Q: What does AM05 give for P substituting for N (P(N)) (site 4 of 4) in HfN₆Zr₅ (Pmmm, #47) (1 in 12) (remark: doubtful: it includes the strain energy of another functional's geometry)?
A: The substitution energy is 3.35 eV.

Task: estimate the RPBE result for Ge substituting for Si (site 1 of 4) in Ti3IrSi4 (Pm) (1 in 16) (remark: doubtful: it includes the strain energy of another functional's geometry).
Answer: substitution energy 0.55 eV

Task: estimate the DFT-PBE result for Re substituting for Ta (Re(Ta)) in Li₂NbO₆Ta (R3, #146) (1 in 4) (remark: doubtful: it includes the strain energy of another functional's geometry).
Answer: substitution energy 5.48 eV

Task: estimate the DFT-PBEsol result for Sn substituting for Ge (Sn(Ge)) (site 2 of 2) in Ge₇Hf₆Ni₁₆ (Fm-3m, #225) (1 in 7).
Answer: substitution energy 0.99 eV

Task: estimate the DFT-r2SCAN result for In substituting for Sn (In(Sn)) (12-fold site) in Remeika phase Co₄La₃Sn₁₃ (1 in 26).
Answer: substitution energy -0.15 eV

Q: What does DFT-PBEsol give for Bi substituting for Te (Bi(Te)) in alpha-germanium telluride (R3m, #160) (under +1% of biaxial strain in the (0001) plane, 1 in 16)?
A: The substitution energy is 0.91 eV.

Q: What does DFT (LDA) give for As substituting for S (site 3 of 6) in W2SnS6 (P3m1) (1 in 24) (remark: doubtful: it includes the strain energy of another functional's geometry)?
A: The substitution energy is 1.94 eV.

Q: What does DFT-PBE give for Y substituting for Hf (Y(Hf)) in Cu3Au-type HfIr₃ (1 in 8)?
A: The substitution energy is 1.63 eV.

Q: What does PBE+D3(BJ) give for Nb substituting for Ta in TaWS2Se2 (P-6m2) (1 in 4)?
A: The substitution energy is -0.16 eV.

Task: estimate the DFT-PBEsol result for Pt substituting for Co (Pt(Co)) in CoFeNi (I4mm, #107) (1 in 9).
Answer: substitution energy -0.28 eV

Q: What does r²SCAN+SOC give for Bi substituting for Cu (Bi(Cu)) in infinite-layer CaCuO₂ (1 in 8) (remark: doubtful: it includes the strain energy of another functional's geometry)?
A: The substitution energy is 1.50 eV.

Task: estimate the DFT-PBEsol result for As substituting for Zn (As(Zn)) in Li₃Zn (Fm-3m, #225) (1 in 8).
Answer: substitution energy -2.16 eV

Task: estimate the PET-OMat-S (machine-learned potential) result for Ga substituting for Cd (Ga(Cd)) in zincblende cadmium oxide (1 in 16).
Answer: substitution energy -2.06 eV

Q: What does PBE+D3 give for Sb substituting for Te (Sb(Te)) (site 2 of 5) in In₇Te₁₀ (R32, #155) (1 in 20) (remark: doubtful: it includes the strain energy of another functional's geometry)?
A: The substitution energy is 0.88 eV.

Task: estimate the DFT-PBE result for Mn substituting for Ta in Ta (Im-3m) (1 in 32) (remark: doubtful).
Answer: substitution energy 0.00 eV

Task: estimate the PET-OMat-S (machine-learned potential) result for Al substituting for Si (Al(Si)) (site 2 of 3) in Ge₇Si₃ (Cm, #8) (1 in 9).
Answer: substitution energy 0.33 eV

Task: estimate the DFT-PBEsol result for Si substituting for Sb (site 3 of 3) in In4Al2As3Sb3 (P3m1) (1 in 9).
Answer: substitution energy 1.00 eV

Task: estimate the DFT-PBEsol result for Zn substituting for Li (Zn(Li)) in CoFeLi₂O₄ (R-3m, #166) (1 in 8).
Answer: substitution energy 2.67 eV

Task: estimate the rSCAN result for Ga substituting for Sb (Ga(Sb)) in InMg₄Sb (R-3m, #166) (1 in 4) (remark: doubtful: it includes the strain energy of another functional's geometry).
Answer: substitution energy 0.44 eV

Q: What does MACE-MPA-0 (machine-learned potential) give for Ba substituting for Rb (Ba(Rb)) (site 2 of 3) in CuO₂Rb₃ (P2₁/c, #14) (1 in 12)?
A: The substitution energy is -1.19 eV.

Q: What does DFT-r2SCAN give for Mg substituting for In (Mg(In)) (next to 4 P) in Al₃AsIn₂P₄ (R3m, #160) (1 in 8)?
A: The substitution energy is 0.31 eV.

Q: What does DFT-PBEsol give for P substituting for O (P(O)) (site 2 of 6) in NbO₅Ta (P2/m, #10) (1 in 20)?
A: The substitution energy is 5.35 eV.

Q: What does PET-OMat-S (machine-learned potential) give for As substituting for Ge (As(Ge)) (next to 4 Si) in GeSi (P-3m1, #164) (1 in 16)?
A: The substitution energy is 0.20 eV.

Q: What does DFT-PBE give for P substituting for Te (P(Te)) in a sheet of PtSe₃TeTi (1 in 6) (remark: doubtful: it includes the strain energy of another functional's geometry)?
A: The substitution energy is 0.72 eV.

Task: estimate the PW91 result for As substituting for C in Si2CGe (R3m) (1 in 7) (remark: doubtful: it includes the strain energy of another functional's geometry).
Answer: substitution energy -1.02 eV

Task: estimate the SevenNet-l3i5 (machine-learned potential) result for Y substituting for La (site 2 of 2) in cubic La2O3 (Ia-3) (1 in 16).
Answer: substitution energy -0.04 eV

Q: What does DFT-PBEsol give for W substituting for Zr (W(Zr)) in B₄TaZr (P6/mmm, #191) (1 in 4)?
A: The substitution energy is 2.99 eV.

Q: What does DFT-r2SCAN give for Bi substituting for Ta (Bi(Ta)) (next to 6 Te) in SeTaTe (P-6m2, #187) (1 in 8) (remark: doubtful: it includes the strain energy of another functional's geometry)?
A: The substitution energy is 2.55 eV.

Task: estimate the PET-OMat-S+D3(BJ) (machine-learned potential) result for Sb substituting for Se (Sb(Se)) (next to 2 Hf and 1 Pt) in HfPtS₂Se₂ (Pm, #6) (1 in 8).
Answer: substitution energy 1.28 eV

Q: What does DFT-PBEsol give for Ga substituting for Si (Ga(Si)) in B27 titanium monosilicide (1 in 16)?
A: The substitution energy is 0.68 eV.

Task: estimate the rev-vdW-DF2 result for As substituting for Te in PdTe2 (Pa-3) (1 in 16) (remark: doubtful).
Answer: substitution energy 0.28 eV

Q: What does MACE-MPA-0 (machine-learned potential) give for O substituting for N (O(N)) (site 2 of 4) in GaIn₃N₄ (P3m1, #156) (1 in 16)?
A: The substitution energy is -2.71 eV.